Computed values

formula; symmetry; case; method; remark; result
monolayer of WSe2; -; one impact of a neutral 15 eV Ar atom, incident along the normal, aimed at a point 0.1 Å from the highest W atom, on a line that passes 1.84 Å from Se at the top and 1.87 Å from Se at the top, slab at 0 K, depths below the host's highest atom, negative above it; r²SCAN molecular dynamics; one trajectory, not a mean; "slab kinetic energy at 1.3 fs 0.00 eV; slab kinetic energy at 8.9 fs 0.00 eV; slab kinetic energy at 16.7 fs 0.00 eV; slab kinetic energy at 24.9 fs 0.09 eV; slab kinetic energy at 35.9 fs 1.35 eV; slab kinetic energy at 38.7 fs 2.02 eV"
β-Si3N4; -; Hf_Si–B_Si center, global-minimum configuration found for each charge state; HSE; "the supercell may bias an open shell's anisotropy; not checked against measurements"; "rate of change of formation energy with (001) in-plane biaxial tensile strain at charge 0 -133 meV/%; strain sensitivity of the defect formation energy under [100] uniaxial tensile stress, signed minimum over orientations (q = 0) -134 meV/%; maximum ∂E_form/∂ε over orientations, uniaxial tension along [100] with lateral relaxation, charge state 0 18 meV/%"
AlIr; Pm-3m; free-standing (111) nanofilm (thickness 0.43 nm), 5 atomic layers thick, Al-terminated top and bottom, current in the [1-21] direction at 300 K; PBEsol on rescaled r²SCAN geometries; not checked against measurements; "width-normalized ballistic conductance 3.66 G₀/nm; ballistic conductance per unit area 0.658 ×10¹⁵ S/m²; (G_bal/A)/(G_bal/A)_bulk 2.02; relative conductivity σ/σ_bulk (constant-τ approximation, same τ for both) 0.976"
polar Pca2₁ phase of HfO2 with 6.25 cat.% Mg and compensating vacancies on 3.12% of O sites; -; (111) film, -2% biaxial strain, Hf30Mg2O62 SQS cell, homogeneous polarization switching via Pbcm with O crossing the cation planes; HSE06 on r²SCAN+rVV10 geometries; -; calculated E_gap (at the transition state) 5.08 eV
amorphous InGaZnO4 with a surface OH density of 6.9 nm⁻²; -; band of the O-H stretch of hydrogen-bonded OH bonded to Al and In (one mode per cell) at the reacting site before the step O-AlCl2* + H2O → O-AlCl(OH)* + HCl (earlier: AlCl3 monomer binds at O-H and loses Cl as HCl), cell covering 1.2 square nanometres; rev-vdW-DF2; "not checked against measurements; one small patch, and a learned potential made the glass"; infrared intensity per cell for polarization perpendicular to the surface 180 km/mol
IrSi; Pnma; vacancy-mediated K diffusion, substitutional on the Si site, paired with a Si vacancy, b < a < c setting; r²SCAN; -; "net Bader charge of the K atom in the transition state 0.61 e; magnetic moment of K at the transition state 0 Bohr magnetons; relaxation volume at the saddle point 11.5 Å3; nearest potassium-iridium distance at the transition state 2.55 Å; nearest potassium-silicon distance at the transition state 2.82 Å"
Mo(s) formation from MoF6(g) and 6 SiH(CH3)3(g) with 6 SiF(CH3)3(g) and 3 H2(g) as by-products; -; -; ωB97M-V with measured sublimation enthalpies; this method missed its lab check; 298 K reaction enthalpy -9.39 eV
V_N–H pair near the Si3N4/Al0.25Ga0.75N heterointerface on the polar faces; -; 1.2 Å into the a-Si3N4 layer from interface 1 with the (0001) metal face of Al0.25Ga0.75N; r²SCAN; "one site in one model; the passivant doesn't stay bonded at the defect; its depth differs with its charge; the same calculation in HSE06 missed its lab check"; trap energy ET − EV for the +2/0 transition, with respect to the Al0.25Ga0.75N valence band 1.68 eV
LaCl3(10-10); -; reaction La* + 3 Cl* + Hdmae(g) → La vacancy + LaCl2(dmae)(g) + HCl(g) (dmae = 2-dimethylaminoethoxide) at a top La atom (originally bonded to 8 Cl), 1.96 nm² cell; r²SCAN+rVV10; this method missed its lab check on which materials etch; energy of the overall reaction per atom removed 4.57 eV
amorphous Ga-Zn oxide (Ga:Zn = 1:1); -; "Zn atom (bonded to 4 O; 3.95 Å from the defect) at an O vacancy holding two H (charge +2; as one H on metal and a hydroxyl; the missing O was bonded to 2 Ga and 1 Zn; nearest metals Zn at 1.7 Å, Ga at 1.8 Å, Ga at 3.0 Å, Ga at 3.1 Å and Ga at 3.6 Å)"; HSE06 on r²SCAN geometries; "such values missed their lab check; a learned potential made the glass; includes a lasting rearrangement of the glass"; ⁶⁷Zn quadrupole coupling constant (C_Q) 22.2 MHz
reaction Sc(acac)3(g) + SiH4(g) → ScSi(s) + 9/4 CH3C(O)CHCCH2(g) + 15/4 CO(g) + 23/4 H2(g); -; acac: acetylacetonate; RPBE//rev-vdW-DF2; this method missed its lab check, putting depositions too far uphill; "electronic contribution to the reaction energy 12.99 eV; free energy change of the reaction at 200 °C, 1 bar of each gas 4.78 eV; free energy change of the reaction at 300 °C, 1 bar of each gas 3.34 eV; free energy change of the reaction at 400 °C, 1 bar of each gas 1.90 eV"
zinc-blende CdTe; F-43m; Hf on Cd's site, charge +2; r²SCAN; -; "q_Bader(Te) averaged over 4 atoms 2.8 Å from the defect center -0.78 e; q_Bader(Cd) averaged over 11 atoms 4.7 Å from the defect center 0.60 e"
C-type Y2O3; -; Zr_Y–Si_Y center, charge +1, spin 1/2, on the Y site with 6 O at a mean 2.28 Å and the Y site with 6 O at a mean 2.28 Å, about C1 symmetry, nucleus: Y with 6 O at 2.21 to 2.66 Å, 3.98 Å from the atom with the most spin; HSE; "hardly checked against measurements for such a metal; this charge is never the stable one; the isotropic part lacks core polarization"; "⁸⁹Y hyperfine A-tensor eigenvalue of smallest magnitude -29.8 MHz; ⁸⁹Y principal hyperfine coupling constant (intermediate in magnitude) -30.6 MHz; ⁸⁹Y principal hyperfine coupling constant (largest in magnitude) -39.4 MHz"
polar o-HfO2 co-doped on the cation sublattice with La (6.25%) and Ta (6.25%); -; (001) film, 0% biaxial strain, Hf28La2Ta2O64 SQS cell, homogeneous polarization switching via Pbcm with O crossing the cation planes; DFT-LDA; "the same calculation in r2SCAN+rVV10 missed its lab check; real films switch at far lower fields"; "Ec,int from the path's maximum slope, forward direction 18.5 MV/cm; intrinsic coercive field from the maximum slope of the switching path, backward 18.1 MV/cm"
Y2Si2O7 in the amorphous state; -; one Kr atom, at one cell's bottleneck, in a ring of 4 Y, 1 Si and 5 O atoms, centred 1.51 Å from the nearest atom of the undisturbed glass, closest contact Kr to O 2.53 Å, at the transition state; r²SCAN+rVV10; "a learned potential made the glass; bonds of the glass change; counted from a lower form of the glass; a lower path may be missing"; "Bader charge on Kr 0.02 e; max. atomic displ. (host atoms) 2.02 Å; E_strain (glass) 3.22 eV"
baddeleyite-type HfO2; -; Sn_Hf–La_Hf center, q = -1; r²SCAN; -; "q_Bader(O) for one atom 4.3 Å from the defect center -1.35 e; q_Bader(Hf) for one atom 4.6 Å from the defect center 2.63 e"
chlorinated α-Al2O3(0001) with 5.1 terminal Cl and 5.1 bridging OH per nm²; -; reaction O-H* + InMe3 → O-InMe2* + CH4 (first ligand exchange), calculated in a cell of 1.37 square nanometers; HSE06-D3(BJ)//r²SCAN+rVV10; not checked against measurements; energy of the separated products relative to the separated reactants -1.35 eV
K atom dissolved interstitially in amorphous MoN; -; relaxation started from the biggest holes in the network, averaged over sites; RPBE on r²SCAN geometries; "the same calculation in r2SCAN missed its lab check; a learned potential made the glass; other atoms move most in some hops; the glass settled further at some sites; an estimate, as the glass settled further at some sites; single hops understate the barrier to diffusion"; solution energy at the saddle point of the lowest-barrier hop, relative to bulk K 4.10 eV
amorphous In-Zn-O with In:Zn = 1:2; -; "Zn atom (bonded to 3 O and 1 H; to 4 O without the defect; 1.71 Å from the defect) at interstitial H (charge -1; as H on metal; nearest metals Zn at 1.6 Å, Zn at 1.7 Å, In at 2.8 Å, Zn at 2.8 Å and Zn at 3.3 Å)"; r²SCAN; "not checked against measurements; a learned potential made the glass; usually not the lowest form at this charge; without the cell's charged background, about 0.2 eV higher per unit of positive charge; with the core hole its sign may differ"; "initial-state ΔBE(Zn 1s) vs. the Zn mean in the defect-free film 0.20 eV; initial-state Zn 1s core-level shift (CLS) from the same atom's binding energy in the pristine structure 0.19 eV"
additional nickel atom in an amorphous SiOCN matrix containing 11% hydrogen; -; in charge state 0, mean value across supercells; DD-PBE0 on r²SCAN geometries; "not checked against measurements; the glass is a bond-switching model; an electronic state is unsure; a lower path may be missing"; effective migration barrier over 10 Å, measured from the lowest site 2.60 eV
HCOO(ads) on Ir(100); -; -; r²SCAN+rVV10//rev-vdW-DF2; the same calculation in rev-vdW-DF2 missed its lab check; formation energy referenced to gas-phase H2O, CH4 and H2 1.04 eV
reaction of OH⁻ with the SiGe oxide model cluster Ge(OH)3-OSiH3 in water that breaks the Ge–O bond; -; 4 extra explicit H2O, [etchant] = 1 M, associative pathway; LC-ωPBE-D3(BJ)/SMD//B3LYP-D4; this method missed its lab check; "ΔG‡(25 °C, largest rise from reactants or any earlier minimum) 27.1 kJ mol⁻¹; log10(k_Eyring/s⁻¹) per bond at 25 °C with 1 mol/L etchant 8.0"
SiH3N(CH3)2 on Si-terminated CoSi2(111) with 5.4 Co atoms per nm² preadsorbed; -; 1.12 nm² of surface per periodic cell; RPBE//rev-vdW-DF2; "the same calculation in rev-vdW-DF2 missed its lab check on clean surfaces; an adsorbed state may be short-lived; it may split as it lands; it binds differently on the clean surface"; weakening of adsorption relative to the clean surface (positive if weaker) -1.76 eV
the aqueous cleavage of the Si-N bond of Si(NHSiH3)2(NH2)-NHSiH3 (a cluster model of silicon nitride) by HO2⁻ (keeping its O-O bond); -; 3 further explicit waters, etchant at 1 mol/L, associative path; LC-ωPBE-D3(BJ)/SMD//B3LYP-D4; this method missed its lab check; "Gibbs free energy of the reactant complex relative to the separated reactants at 25 °C 5.2 kJ mol⁻¹; ΔG of TS1 for Si-O bond formation at 25 °C with respect to the separate reactants 40.0 kJ mol⁻¹; ΔG for forming the first intermediate, an adduct, from the separate reactants at 25 °C 25.6 kJ mol⁻¹; G_rel of the 2nd TS (H transfer, 25 °C, reference: reactants at infinite separation) 54.3 kJ mol⁻¹; G(INT2, adduct) − G(separated reactants) at 25 °C 51.4 kJ mol⁻¹; ΔG‡ for Si-N bond cleavage via TS3 measured from the separated reactants at 25 °C 57.7 kJ mol⁻¹"
Zn on Si's site near the interface of amorphous SiO2 on amorphous InGaZnO4 (model 2); -; 1.9 Å into the amorphous SiO2 from interface 2, at a site bonded to 4 O, Fermi level at the VBM of amorphous InGaZnO4, against hcp Zn and Si; HISS; "one site in one model; includes a wider rearrangement of the stack; a hybrid's energy for a metal is a doubtful reference; not checked against measurements"; "formation energy of the defect with charge q = 0 7.69 eV; formation energy of the defect with charge q = -1 10.19 eV"
periclase (MgO); -; Ti_Mg–Na_Mg center, global-minimum configuration found for each charge state; r²SCAN; not checked against measurements; "relaxation volume (charge state +1, electron reservoir at the VBM) 5.5 Å3; relaxation volume ΔV_rel of the +1 charge state, Fermi energy at the conduction band edge 15.3 Å3; lowest (most negative or least positive) strain derivative of the formation energy among defect orientations, (001) biaxial tension, charge state +1, Fermi level at the valence band maximum -85 meV/%; (dE_f/dε_∥)_max over orientations, (001) biaxial strain, tension positive, q = +1, EF = E_VBM -71 meV/%; strain derivative of the defect formation energy for uniaxial stress along [110] (tensile strain positive), charge state +1, EF at the VBM, minimum over defect orientations -44 meV/%; formation energy change per unit tensile strain under [110] uniaxial stress, highest value over orientations, q = +1, EF at the valence band maximum -23 meV/%"
Si-I; -; Zn_Si–Zn_Si center, μ_tot(q = 0) = 2 μB, μ_tot(q = -1) = 1 μB; HSE; "the spin is unsure; such values missed their lab check"; "Franck–Condon relaxation energy in charge state 0 after a vertical transition from charge state -1 0.06 eV; mean number of phonons emitted (Huang–Rhys factor) on relaxing in charge state 0 from the charge -1 geometry 2.5; effective vibrational energy ħΩ of the charge 0 state along the 0/-1 configuration coordinate 22 meV; Franck–Condon relaxation energy in charge state -1 after a vertical transition from charge state 0 0.05 eV; mean number of phonons emitted (Huang–Rhys factor) on relaxing in charge state -1 from the charge 0 geometry 2.4; effective vibrational energy ħΩ of the charge -1 state along the 0/-1 configuration coordinate 22 meV"
3C-GaP; -; Zn_Ga–S_P center, charge 0, atom: Zn with 3 P at 2.33 Å and 1 S at 2.49 Å, part of the defect; PBEsol ΔSCF on r²SCAN geometries; "such values missed their lab check, which had only other elements; one k-point can split like atoms by about 0.3 eV"; Zn 2p binding energy minus that of zinc substituting for gallium in charge state -1 0.54 eV
wurtzite ZnO; -; Mn_Zn, charge 0, spin 5/2, about C3v symmetry, nucleus: Mn with 4 O at 2.03 to 2.04 Å, part of the defect and with the most spin; DD-PBE0 on HSE06 geometries; not checked against measurements; ⁵⁵Mn NQCC (eQV_zz/h) 4.36 MHz
diffusion of H along the Rh(111)–α-quartz SiO2(0001) coincidence boundary, SiO2 being O-terminated; -; 13:4 heterointerface supercell, azimuthal angle 13.9°, misfit strain of -1.5% and -1.5% accommodated in SiO2; GGA-PBEsol; "the same calculation in r2SCAN missed its lab check; an idealized interface; some host atoms leave their sites in the lowest form; a lower state lies just beyond the searched zone"; E(H_i) − E(most stable H state there) 0.00 eV
reaction AlH2(N(CH3)2)* → AlH(N(CH3)2)* + H* on Al/Cu-terminated θ-CuAl2(101); -; -; r²SCAN+rVV10//rev-vdW-DF2; the same calculation in rev-vdW-DF2 missed its lab check; "activation energy from the adsorbed reactant 0.28 eV; transition-state energy relative to the gas-phase reactant -2.10 eV"
vapor-phase conversion of Pt(CH3)2(CO)2 into PtH(CH3O)(CH3)2(CO)2 via CH3OH oxidative addition; -; -; ωB97X-D3(BJ); the path may end in a higher isomer of the product; "internuclear distance R(O-H) of the ruptured bond in the reaction product 3.65 Å; MBO of the broken O–H bond in the product 0.09; r(Pt–O) for the bond formed in the product 2.08 Å; Mayer bond order between the newly bonded Pt and O atoms in the product 0.52; r(Pt–H) for the bond formed in the product 1.58 Å; Mayer bond order between the newly bonded Pt and H atoms in the product 0.82"